Crystal  Symmetry  Theory  Result
Bi8 I1 Ni8 S1  P4, #75  r2SCAN meta-GGA  unscreened Drude plasma frequency ħω_p 2.40 eV; unscreened plasma energy (minimum over polarisation directions) 1.51 eV; first (lowest) plasmon energy 15.31 eV; total solar absorptance of an opaque surface 54 %; fraction of daylight transmitted by a 10-nm-thick film 28 %; hyperbolic bandwidth 0.00 eV
C6H8FeN10O2S2  C2/c  r2SCAN+rVV10  unscreened Drude plasma frequency ħω_p 0.45 eV; unscreened plasma energy (minimum over polarisation directions) 0.03 eV; first (lowest) plasmon energy 0.64 eV; spectral width of the transmission window above the plasmon 0.12 eV; total solar absorptance of an opaque surface 89 %; fraction of daylight transmitted by a 10-nm-thick film 88 %
La2Pd3Ge4Si  P-4m2  r2SCAN meta-GGA  unscreened Drude plasma frequency ħω_p 3.92 eV; unscreened plasma energy (minimum over polarisation directions) 2.51 eV; first (lowest) plasmon energy 13.62 eV; plasmonic figure of merit −ε′/ε″ at 633 nm 0.09; total solar absorptance of an opaque surface 41 %; fraction of daylight transmitted by a 10-nm-thick film 26 %
Ag2 Ga2 Sr1  P4/nmm, #129  r2SCAN meta-GGA  unscreened Drude plasma frequency ħω_p 5.41 eV; unscreened plasma energy (minimum over polarisation directions) 3.74 eV; first (lowest) plasmon energy 10.32 eV; plasmonic figure of merit −ε′/ε″ at 633 nm 1.3; total solar absorptance of an opaque surface 26 %; fraction of daylight transmitted by a 10-nm-thick film 35 %
Ge2 Ni2 Pd1 Pt1  P4mm, #99  r2SCAN meta-GGA  unscreened Drude plasma frequency ħω_p 3.47 eV; unscreened plasma energy (minimum over polarisation directions) 3.13 eV; first (lowest) plasmon energy 17.77 eV; total solar absorptance of an opaque surface 44 %; fraction of daylight transmitted by a 10-nm-thick film 25 %; hyperbolic bandwidth 0.00 eV
Mg3Pd2Ga  P4/mmm  r2SCAN meta-GGA  unscreened Drude plasma frequency ħω_p 7.06 eV; unscreened plasma energy (minimum over polarisation directions) 6.58 eV; first (lowest) plasmon energy 9.69 eV; plasmonic figure of merit −ε′/ε″ at 633 nm 0.90; total solar absorptance of an opaque surface 21 %; fraction of daylight transmitted by a 10-nm-thick film 27 %
In1 Rh1 Sc1  P-62m, #189  r2SCAN meta-GGA  unscreened Drude plasma frequency ħω_p 3.33 eV; unscreened plasma energy (minimum over polarisation directions) 3.23 eV; first (lowest) plasmon energy 12.44 eV; total solar absorptance of an opaque surface 46 %; fraction of daylight transmitted by a 10-nm-thick film 26 %; hyperbolic bandwidth 0.00 eV
La1 Mg2 Pd9  P4/mmm, #123  r2SCAN meta-GGA  unscreened Drude plasma frequency ħω_p 4.04 eV; unscreened plasma energy (minimum over polarisation directions) 3.81 eV; first (lowest) plasmon energy 8.78 eV; total solar absorptance of an opaque surface 43 %; fraction of daylight transmitted by a 10-nm-thick film 24 %; hyperbolic bandwidth 0.00 eV